Compound & System & Method & Remark & Result \\
\hline
the aqueous cleavage of the Si-O bond of Si(CH3)(OH)2-OSi(OH)3 (a cluster model of a low-k organosilicate) by two HF & 3 further explicit waters, etchant at 1 mol/L, its parts already together, associative path & ωB97M-V/SMD//B3LYP-D4 & this method missed its lab check & effective activation Gibbs energy at 25 °C (maximum rise above the lowest preceding minimum, reactants included) 66.7 kJ/mol; log10(k$_{Eyring}$/s⁻¹) per bond at 25 °C with 1 mol/L pre-associated etchant 1.1 \\
the aqueous cleavage of the Si-N bond of SiF3-NHSiH3 (a cluster model of silicon nitride) by acid hydrolysis with H3O⁺ & 2 further explicit waters, etchant at 1 mol/L, an alternative to the lowest path found, associative path & ωB97M-V/SMD//B3LYP-D4 & this method missed its lab check; ωB97M-V's Si-N barriers are far below those from measured etch rates & effective activation Gibbs energy at 25 °C (maximum rise above the lowest preceding minimum, reactants included) 53.5 kJ/mol \\
oxidation of the silicon–hydrogen bond of Si(OH)$_3$-H with H$_2$SO$_5$ in aqueous medium & stepwise oxidation mechanism, with 3 additional explicit waters, etchant as a preformed complex at 1 M & r2SCAN-D4/SMD//B3LYP-D4 & this method missed its lab check & effective activation Gibbs energy at 25 °C (maximum rise above the lowest preceding minimum, reactants included) 47.7 kJ/mol; log10(k$_{Eyring}$/s⁻¹) per bond at 25 °C with 1 mol/L pre-associated etchant 4.4 \\
F⁻-mediated splitting of Si(GeH$_3$)(OH)$_2$-GeH$_3$ (SiGe model cluster) at its Si–Ge bond under aqueous conditions & explicit solvation by 6 further H2O, 1 mol dm⁻³ etchant, by an associative mechanism & r2SCAN-D4/SMD//B3LYP-D4 & this method missed its lab check; ωB97M-V's barriers for Ge and SiGe are far above those from measured etch rates & effective activation Gibbs energy at 25 °C (maximum rise above the lowest preceding minimum, reactants included) 29.8 kJ/mol; log10 of the pseudo-first-order Eyring rate constant per bond in s⁻¹ at 25 °C and 1 mol/L etchant 7.6 \\
the aqueous cleavage of the Si-Ge bond of SiH2(OH)-GeH3 (a cluster model of SiGe) by water (helped by NH3) & 3 further explicit waters, etchant at 1 mol/L, associative path & PBE0-D3(BJ)/SMD//B3LYP-D4 & this method missed its lab check; ωB97M-V's barriers for Ge and SiGe are far above those from measured etch rates & effective activation Gibbs energy at 25 °C (maximum rise above the lowest preceding minimum, reactants included) 44.1 kJ/mol; log10 of the pseudo-first-order Eyring rate constant per bond in s⁻¹ at 25 °C and 1 mol/L etchant 5.1 \\
the aqueous cleavage of the Si-O bond of Si(OH)2F-OSiH3 (a cluster model of SiO2) by HF & 6 further explicit waters, etchant at 1 mol/L, associative path & r2SCAN-D4/SMD//B3LYP-D4 & this method missed its lab check & effective activation Gibbs energy at 25 °C (maximum rise above the lowest preceding minimum, reactants included) 32.4 kJ/mol; log10 of the pseudo-first-order Eyring rate constant per bond in s⁻¹ at 25 °C and 1 mol/L etchant 7.1 \\
aqueous cleavage of the Si-C bond of Si(OH)2-CH2 in the ring Si(OH)2CH2(SiH2CH2) (a cluster model of SiC or SiCO) by acid hydrolysis with H3O⁺ & 3 additional explicit solvent waters, etchant standard state 1 mol/L, alternative (non-minimum) pathway, dissociative & ωB97M-V/SMD//B3LYP-D4 & this method missed its lab check; rough, as a constrained structure stands in for a saddle; probably too high, as the hydronium must stay beside the bond & effective activation Gibbs energy at 25 °C (maximum rise above the lowest preceding minimum, reactants included) 115.7 kJ/mol \\
the aqueous cleavage of the Si-Si bond of Si(SiH3)3-SiH3 (a cluster model of silicon) by acid hydrolysis with H3O⁺ & 3 further explicit waters, etchant at 1 mol/L, dissociative path & PBE0-D3(BJ)/SMD//B3LYP-D4 & this method missed its lab check; probably too high, as the hydronium must stay beside the bond & effective activation Gibbs energy at 25 °C (maximum rise above the lowest preceding minimum, reactants included) 208.3 kJ/mol; log10 of the pseudo-first-order Eyring rate constant per bond in s⁻¹ at 25 °C and 1 mol/L etchant -23.7 \\
the aqueous cleavage of the Si-Si bond of SiH2F-SiH3 (a cluster model of silicon) by water (helped by NH3) & 3 further explicit waters, etchant at 1 mol/L, an alternative to the lowest path found, associative path & LC-ωPBE-D3(BJ)/SMD//B3LYP-D4 & this method missed its lab check & effective activation Gibbs energy at 25 °C (maximum rise above the lowest preceding minimum, reactants included) 60.4 kJ/mol \\
aqueous Sn-O scission with HF as the etching species (Sn(OH)-OSnOH cluster for SnO) & plus 3 explicit H2O, etchant conc. 1 M, route beginning with attachment of the incoming group to the metal & LC-ωPBE-D3(BJ)/SMD//B3LYP-D4 & this method missed its lab check; rough, as its top isn't a saddle; the metal has fewer neighbors than in many solids, so may react far more easily than its film; the metal may hold too few waters; ωB97M-V's barriers on metals are below measured ones; forms with a further bridge, which can be much lower, were left out & effective activation Gibbs energy at 25 °C (maximum rise above the lowest preceding minimum, reactants included) 30.2 kJ/mol; log10 of the pseudo-first-order Eyring rate constant per bond in s⁻¹ at 25 °C and 1 mol/L etchant 7.5 \\
aqueous In-As scission with HF as the etching species (In(OH)$_2$(H$_2$O)-AsH$_2$ cluster for InAs) & no further explicit waters, etchant at 1 mol/L, a path on which the metal first binds the new group & LC-ωPBE-D3(BJ)/SMD//B3LYP-D4 & this method missed its lab check; the metal has fewer neighbors than in many solids, so may react far more easily than its film; the metal may hold too few waters; ωB97M-V's barriers on metals are below measured ones & ΔG‡ at 25 °C (maximum rise in G from the reactants or any prior on- or off-path minimum) 98.3 kJ/mol; log10 of the pseudo-first-order Eyring rate constant per bond in s⁻¹ at 25 °C and 1 mol/L etchant -4.4 \\
aqueous W-O scission with H$_3$PO$_4$ as the etching species (WO$_2$(OH)-OWO$_2$OH cluster for WO$_3$) & plus 3 explicit H2O, etchant conc. 1 M, route beginning with attachment of the incoming group to the metal & PBE0-D3(BJ)/SMD//B3LYP-D4 & this method missed its lab check; the metal has fewer neighbors than in many solids, so may react far more easily than its film; the metal may hold too few waters; ωB97M-V's barriers on metals are below measured ones; forms with a further bridge, which can be much lower, were left out & effective activation Gibbs energy at 25 °C (maximum rise above the lowest preceding minimum, reactants included) 45.9 kJ/mol; log10 of the pseudo-first-order Eyring rate constant per bond in s⁻¹ at 25 °C and 1 mol/L etchant 4.8 \\
aqueous-phase Zr–N bond scission by F⁻ in the model cluster ZrF$_3$-NH$_2$ for the oxidised surface of zirconium nitride & plus 3 explicit H2O, etchant conc. 1 M, route beginning with attachment of the incoming group to the metal & r2SCAN-D4/SMD//B3LYP-D4 & this method missed its lab check; the metal has fewer neighbors than in many solids, so may react far more easily than its film; the metal may hold too few waters; ωB97M-V's barriers on metals are below measured ones & effective activation Gibbs energy at 25 °C (maximum rise above the lowest preceding minimum, reactants included) 44.3 kJ/mol; log10 of the pseudo-first-order Eyring rate constant per bond in s⁻¹ at 25 °C and 1 mol/L etchant 5.0 \\
oxidation of the Si–Si bond in the silicon cluster model Si(SiH$_3$)(OH)$_2$-SiH$_3$ by HO$_2$⁻ in aqueous solution & multistep oxidation pathway, [etchant] = 1 M, without additional explicit water & DLPNO-CCSD(T)/CBS//B3LYP-D4 plus ωB97M-V/SMD solvation & this method missed its lab check; with so few waters the barrier may be far off & effective activation Gibbs energy at 25 °C (maximum rise above the lowest preceding minimum, reactants included) 30.3 kJ/mol; log10 of the pseudo-first-order Eyring rate constant per bond in s⁻¹ at 25 °C and 1 mol/L etchant 7.5 \\
cleavage by aqueous HCl of the Hf–N bond in a HfF$_3$-NHHf(OH)$_3$ cluster modeling the oxidized surface of hafnium nitride & 1 M pre-complexed etchant, +3 explicit H2O, new metal-ligand bond forms first & ωB97M-V/C-PCM//B3LYP-D4 & this method missed its lab check; the metal has fewer neighbors than in many solids, so may react far more easily than its film; the metal may hold too few waters; ωB97M-V's barriers on metals are below measured ones; forms with a further bridge, which can be much lower, were left out & effective activation Gibbs energy at 25 °C (maximum rise above the lowest preceding minimum, reactants included) 76.1 kJ/mol; log10(k$_{Eyring}$/s⁻¹) per bond at 25 °C with 1 mol/L pre-associated etchant -0.5 \\
oxidation of the Si-Si linkage in SiH$_2$(SiH$_3$)-SiH$_3$ (a molecular model of silicon) in aqueous media with H$_2$O$_2$ as the oxidant & 1 M etchant, 2 extra explicit solvent waters, competing path to the lowest found, oxidation in multiple steps & ωB97M-V/SMD//B3LYP-D4 & this method missed its lab check; a structure keeps a stray imaginary mode & effective activation Gibbs energy at 25 °C (maximum rise above the lowest preceding minimum, reactants included) 123.1 kJ/mol \\
SiH(GeH$_3$)$_2$-H + H$_2$O$_2$ + HF in water, oxidation at the Si-H bond (cluster model of SiGe) & stepwise oxidation mechanism, with 3 additional explicit waters, etchant as a preformed complex at 1 M & ωB97M-V/C-PCM//B3LYP-D4 & this method missed its lab check & effective activation Gibbs energy at 25 °C (maximum rise above the lowest preceding minimum, reactants included) 145.6 kJ/mol; log10(k$_{Eyring}$/s⁻¹) per bond at 25 °C with 1 mol/L pre-associated etchant -12.7 \\
aqueous cleavage of the Si-O bond of Si(OH)3-OC2H5 (a cluster model of deposited SiO2) by water & pure water, 3 explicit water molecules added, associative alternative to the lowest pathway identified & ωB97M-V/C-PCM//B3LYP-D4 & this method missed its lab check & effective activation Gibbs energy at 25 °C (maximum rise above the lowest preceding minimum, reactants included) 102.5 kJ/mol \\
the aqueous cleavage of the Hf-O bond of Hf(OH)3-OTi(OH)3 (a cluster model of doped or mixed HfO2) by F⁻ & 3 further explicit waters, etchant at 1 mol/L, a path on which the metal first binds the new group & ωB97M-V/C-PCM//B3LYP-D4 & this method missed its lab check; the metal has fewer neighbors than in many solids, so may react far more easily than its film; the metal may hold too few waters; ωB97M-V's barriers on metals are below measured ones; forms with a further bridge, which can be much lower, were left out & effective activation Gibbs energy at 25 °C (maximum rise above the lowest preceding minimum, reactants included) 66.1 kJ/mol; log10 of the pseudo-first-order Eyring rate constant per bond in s⁻¹ at 25 °C and 1 mol/L etchant 1.2 \\
water attack on cluster-modeled SiO$_2$ (Si(OH)F$_2$-OSiH$_3$) with Si-O bond rupture in aqueous solution & associative mechanism, in pure water, 2 extra water molecules treated explicitly & r2SCAN-D4/SMD//B3LYP-D4 & this method missed its lab check & effective activation Gibbs energy at 25 °C (maximum rise above the lowest preceding minimum, reactants included) 49.3 kJ/mol; log₁₀(k$_{TST}$/s⁻¹) per bond (pure H₂O, 25 °C) 4.2 \\
the aqueous cleavage of the Cd-S bond of Cd(OH)(H2O)2-SH (a cluster model of CdS) by H3PO4 & 3 further explicit waters, etchant at 1 mol/L, direct path with no adduct & ωB97M-V/C-PCM//B3LYP-D4 & this method missed its lab check; the metal has fewer neighbors than in many solids, so may react far more easily than its film; the metal may hold too few waters; ωB97M-V's barriers on metals are below measured ones & ΔG‡ at 25 °C (maximum rise in G from the reactants or any prior on- or off-path minimum) 57.6 kJ/mol; log10 of the pseudo-first-order Eyring rate constant per bond in s⁻¹ at 25 °C and 1 mol/L etchant 2.7 \\
aqueous cleavage of the Si-F bond of Si(SiH3)3-F (a cluster model of silicon after a halogen's etch) by HO2⁻ (keeping its O-O bond) & associative alternative to the lowest reaction path identified, at 1 M etchant with 3 more explicit waters & ωB97M-V/SMD//B3LYP-D4 & this method missed its lab check; rough, as a constrained structure stands in for a saddle & effective activation Gibbs energy at 25 °C (maximum rise above the lowest preceding minimum, reactants included) 36.9 kJ/mol \\
aqueous In-P scission with HF as the etching species (In(OH)$_2$(H$_2$O)-PH$_2$ cluster for InP) & plus 2 explicit H2O, etchant conc. 1 M, route beginning with attachment of the incoming group to the metal & DLPNO-CCSD(T)/CBS//B3LYP-D4 plus ωB97M-V/SMD solvation & this method missed its lab check; the metal has fewer neighbors than in many solids, so may react far more easily than its film; the metal may hold too few waters; ωB97M-V's barriers on metals are below measured ones & ΔG‡ at 25 °C (maximum rise in G from the reactants or any prior on- or off-path minimum) 99.1 kJ/mol; log10 of the pseudo-first-order Eyring rate constant per bond in s⁻¹ at 25 °C and 1 mol/L etchant -4.6 \\
Ge-Si bond oxidation in SiGe (modeled as a Ge(OH)$_3$-SiH$_3$ cluster) by peracetic acid (PAA) in aqueous solution & 1 M etchant, 3 extra explicit solvent waters, competing path to the lowest found, oxidation in multiple steps & ωB97M-V/C-PCM//B3LYP-D4 & this method missed its lab check; ωB97M-V's barriers for Ge and SiGe are far above those from measured etch rates & effective activation Gibbs energy at 25 °C (maximum rise above the lowest preceding minimum, reactants included) 73.3 kJ/mol \\